First-principles data

DD-r²SCANH with spin-orbit coupling gives Ga3LiNa2Te6 in Fdd2 an excess of the smallest direct bandgap over the fundamental bandgap at the DD-r2SCANH level of 0.00 eV.
HSE06+D3 predicts that Be2CaAs2 in P-3m1 has a static relative permittivity of 13.3.
DFT (r2SCAN) predicts that Y2ZnGa2O7 in P63mc has an average volume per atom of 12.3 Å³ per atom.
r²SCAN with independent particles and HSE06's gap, at 589 nm predicts that CsF3 in I4/mcm has a birefringence at 589 nm (if below the direct band gap) of 0.515 and a n at 589 nm (for ħω < direct E_g) of 1.77.
rev-vdW-DF2 gives SnLa2Br2 in R-3m an average volume per atom of 35.4 Å³ per atom.
r²SCAN+rVV10 gives SrTe2I in Cmcm a ρ_calc of 5.72 g cm⁻³, a formation energy ΔE_cp relative to the most competing phases of 35 meV atom⁻¹, a cohesive energy per atom of 3.31 eV per atom and an electronic DOS g(E_F) of 0.17 per eV per atom.
DFT (r2SCAN) gives NaICl4 in P4/mbm a formation energy per atom of -0.86 eV per atom.
Boltzmann equation in PET-MAD, on a structure that the potential relaxed and DFT didn't predicts that AlKSiS4 in I222 (temperature: 300) has a mean lattice thermal conductivity κ_L at 300 K (BTE, machine learning potential) of 2.85 W/(m K), a BTE-calculated κ_latt in the direction of easiest heat flow at 300 K (ML interatomic potential) of 7.32 W/(m K), a κ_L along the lowest-κ direction at 300 K (MLIP, BTE) of 0.55 W/(m K), a MLIP-based Boltzmann-transport lattice thermal conductivity anisotropy (highest/lowest direction) at 300 K of 13.33, an average isotopically pure lattice thermal conductivity at 300 K (BTE, machine-learning potential) of 2.89 W/(m K) and an average phonon broadening relative to mode frequency at 300 K from the BTE with a machine-learning force field of 3.8 %.
derived from perturbation theory for the dielectric response (r²SCAN) predicts that K2NiTe in Cmcm has a greatest of the three principal refractive indices of 4.56 and an average transverse effective charge of nickel of -0.66 e.
DFT (r2SCAN) predicts that Li3Pd2 in R-3m has a ρ_calc of 5.27 g cm⁻³, a formation energy ΔE_cp relative to the most competing phases of 51 meV atom⁻¹, a cohesive energy per atom of 2.91 eV per atom and an electronic DOS g(E_F) of 0.26 per eV per atom.
DFT (r2SCAN) predicts that Be2CuBS4 in Pmn2_1 has a net spin moment of 0.00 Bohr magnetons per atom.
r²SCAN+rVV10 predicts that Bi2O2S in Pnnm has a DOS effective mass of electrons m_de of 0.23 mₑ, a m*_e along the lightest axis of 0.18 mₑ, a heaviest principal electron mass of 0.37 mₑ, an energy of the next band above the CBM at the same k-point, relative to the CBM of 0.75 eV, a DOS effective mass m_d* for holes of 3.18 mₑ and a m_h* along the lightest direction of 0.53 mₑ.